Calculated properties

With r2SCAN+rVV10, we obtain for VSe2(120) [Pnnm] (remark: may be polar) a surface energy of 0.81 J/m².
With r2SCAN+rVV10, we obtain for CsCo3In4 [R-3m] (remark: the magnetic order is undecided) a net magnetic moment of 0.58 μB per atom.
Calculations on PbTi3O7 [C2/c] with DFT-HSE06 yield a calculated least direct gap of 3.85 eV and a calculated band gap with spin-orbit coupling of 3.76 eV.
Calculations on BaHf12S8 [P21/m] with DFT-r2SCAN yield a volume of 21.3 Å³ per atom.
With DFT-r2SCAN, we obtain for NaLi5BeTe4 [C2/c] a density-of-states mass of the electrons of 0.53 mₑ, a density-of-states mass of the holes of 1.35 mₑ, a mean hole mass in r2SCAN of 0.92 mₑ, an electrons' least distance to the next band, among the states near their edge of 0.06 eV, an electron mass in the lightest direction of 0.45 mₑ and an electron mass in the heaviest direction of 0.57 mₑ.
Calculations on InGa15N16 [I-43m] with DFT-r2SCAN yield a density of 6.19 g/cm³, an energy above competing phases of 19 meV/atom and a cohesive energy of 4.40 eV/atom.
Calculations on RbFe(CO3)2 [R3] with r2SCAN+U+rVV10 yield a net magnetic moment of 0.00 μB per atom.
With DFT-r2SCAN, we obtain for K2MoO4 [C2/m] an electron self-trapping energy of 0.99 eV, a depth of the self-trapped electron's level of 2.27 eV and a depth of the level of an electron self-trapped on Mo of 2.27 eV.
Calculations on BaCH4(100) [Pnma] with DFT-r2SCAN yield an ionization potential of 5.08 eV.
Calculations on RbMgWN3 [Cmcm] with r2SCAN+rVV10 yield a density of 6.63 g/cm³, an energy above competing phases of 61 meV/atom and a cohesive energy of 5.04 eV/atom.
Calculations on Ca7PtTa16O48 [I4/mmm] with r2SCANh yield a net magnetic moment of 0.00 μB per atom.
Calculations on Li2Sr2GaAlN4 [P-1] with r2SCAN+U ΔSCF, scaled to measurement yield an estimated energy of Ce³⁺'s lowest 4f-5d absorption of 1.78 eV.
With r2SCAN+rVV10, we obtain for RuTeSe [P213] a calculated least direct gap of 0.77 eV.
Calculations on YAgBi22Al8O48 [Pm] with r2SCANh yield a calculated band gap of 1.68 eV.
Calculations on Hf2V2Si3(11-1) [P21/c] with DFT-r2SCAN yield a surface energy of 2.37 J/m².
Calculations on Cs4AsSe4 [P-1] with r2SCAN+rVV10 yield a net magnetic moment of 0.00 μB per atom.
With r2SCAN+rVV10, we obtain for SrY3Si4 [Cmcm] a net magnetic moment of 0.00 μB per atom.
Calculations on InNbN2 [P63/mmc] with HSEsol yield a formation energy of -0.50 eV per atom.
With DFT-r2SCAN, we obtain for Ta2Ru4SnGe(114) [I41/amd] a work function of 4.22 eV.
Calculations on ThRuAlH2(11-24) [P63/mmc] with DFT-r2SCAN yield a work function of 3.72 eV.
With DFT-HSE06, we obtain for Rh6In3BiS4 [C2/c] (treated as non-magnetic) a calculated band gap of 0.18 eV.
With DFT-r2SCAN, we obtain for Cr2Mn2SiB4(101) [Immm] a surface energy of 2.35 J/m².
Calculations on Ca4SiTe2 [I-42d] with r2SCAN+rVV10 yield a net magnetic moment of 0.00 μB per atom.
Calculations on the (0001) surface of TiRu3Ge2 [P-3m1] (slab: large) with DFT-r2SCAN yield an adsorption energy of C by r2SCAN of 2.05 eV, an adsorption energy of O by r2SCAN of 0.60 eV and an adsorption energy of C less that of O by r2SCAN of 1.45 eV.